First-principles data

1. methylated amorphous SiO₂ with 2.8 Si-CH₃/nm² and 1.4 OH/nm² (model of SiOCH), reaction O-H* + Ru(EtCp)2 → O-Ru(EtCp)* + EtCpH (Ru(EtCp)2 = bis(ethylcyclopentadienyl)ruthenium) at a full inhibitor layer of methanesulfonic acid (bound by MeSO3H + OH* → CH3SO3* + H2O; 0.7 per nm²), 1.45 nm² supercell: HSE06-D3(BJ)//r2SCAN+rVV10 (remark: not checked against measurements; one patch of a glass that a learned potential made; the slab may have a lower form) apparent barrier (transition state vs. separated reactants) 1.87 eV, reaction barrier from the adsorbed state 2.64 eV, change in transition-state energy due to the inhibitor (inhibited − uninhibited, most favorable site on each) 0.63 eV, ΔE_rxn (separated reactants → adsorbed products) 1.12 eV, overall energy change of reaction from isolated reactants to isolated products 2.36 eV
2. bare ruthenium(0001), reaction Hf(NEtMe)4 → Hf(NEtMe)3* + NEtMe* (Hf(NEtMe)4 = tetrakis(ethylmethylamido)hafnium) at a full inhibitor layer of butanal (bound by butanal → C4H7O* + ½ H2; 3.8 per nm²), 1.57 nm² supercell: r2SCAN+rVV10 (remark: not checked against measurements; from a constrained structure, not a true saddle; the inhibitors move aside, over an unknown barrier) apparent barrier (transition state vs. separated reactants) 1.65 eV, reaction barrier from the adsorbed state 2.50 eV, change in transition-state energy due to the inhibitor (inhibited − uninhibited, most favorable site on each) 4.74 eV
3. amorphous Si₃N₄ with surface densities of 4.3 NH₂ and 4.3 NH per nm², reaction N-H* + SiHCl3 → N-SiHCl2* + HCl, 1.16 nm² supercell: r2SCAN+rVV10 (remark: this method missed its lab check on barriers; its edge-sharing tetrahedra may be unusually reactive; one patch of a glass that a learned potential made; the slab has a lower form) apparent barrier (transition state vs. separated reactants) -0.39 eV
4. bare tungsten(110), reaction Mo(PhEt)2 → C16H19Mo* + H* (by C-H scission; Mo(PhEt)2 = bis(ethylbenzene)molybdenum) at a full inhibitor layer of aniline (bound by aniline → C6H6N* + ½ H2; 2.0 per nm²), less one molecule per cell,, 1.48 nm² supercell: rev-vdW-DF2//r2SCAN+rVV10 (remark: not checked against measurements; a structure isn't fully relaxed) apparent barrier (transition state vs. separated reactants) -2.65 eV, change in transition-state energy due to the inhibitor (inhibited − uninhibited, most favorable site on each) 0.59 eV, ΔE_rxn (separated reactants → adsorbed products) -3.06 eV